Q: What does rev-vdW-DF2 give for AlClF2 adsorbed on Al/Co-terminated CoAl(110)?
A: The ΔZPVE on adsorption is 0.01 eV, the total net Bader charge summed over the adsorbate atoms is -0.25 e, the adsorption-induced work function change at a coverage of one adsorbate per 0.91 nm² is 0.79 eV and the ω<sub>max</sub> of the adsorbate (harmonic) is 812 1/cm.

Q: What does rev-vdW-DF2 give for HCHO adsorbed on Cu(111)?
A: The ΔZPVE on adsorption is 0.05 eV, the total net Bader charge summed over the adsorbate atoms is -0.46 e, the adsorption-induced work function change at a coverage of one adsorbate per 0.9 nm² is -0.28 eV and the ω<sub>max</sub> of the adsorbate (harmonic) is 3021 1/cm.